intermetallic Rb5Cd2Tl11 in Amm2 | r2SCAN | main component V_zz of the EFG tensor at Cd -7.27 ×10²¹ V/m² | quadrupole asymmetry parameter for cadmium 0.15
La3OsO8 (lanthanum osmium oxide) in P-1 | r2SCAN | average Bader volume per La atom 18.0 Å^3 | average Bader volume per Os atom 9.4 Å^3 | average Bader volume per O atom 13.0 Å^3